When antisite disorder in CuAl2 (I4/mcm) (long-range order parameter 0.51, where 1 is ordered and 0 random) is calculated with PBEsol (remark: the lattice partly rebuilt itself on relaxing; a cell changed shape, which a film might not allow), the typical distance from Cu to the nearest Cu is 2.48 Å, the typical distance from Cu to the nearest Al is 2.46 Å and the typical distance from Al to the nearest Al is 2.68 Å.